Calculated properties

model SiOCH: methylated a-SiO₂, 2.8 Si-CH₃ nm⁻², 1.4 OH nm⁻², pinacolborane adsorbed, 1.45 nm² cell
functional: r2SCAN+rVV10
remark: one patch of a glass that a learned potential made; the slab may have a lower form
closest approach of the molecule's O to any surface H atom: 1.82 Å
net charge of the adsorbed molecule by Bader charge analysis: 0.02 e